{"compound": "ordered ZnS₀.₅Se₀.₅", "space_group": "R3m, no. 160", "system": "under 3 GPa", "method": "PBE", "enthalpy relative to the P3m1 structure [meV/atom]": -1.91}